MoCo2 (Fd-3m) (+0.75% uniaxial strain along [001]) was studied in DFT (LDA), where its net magnetic moment μ equals 0.0 Bohr magnetons per atom. Within DFT-PBE, Au2MnSnS4 (I-42m) is found to have a net magnetic moment μ of 0.6 Bohr magnetons per atom.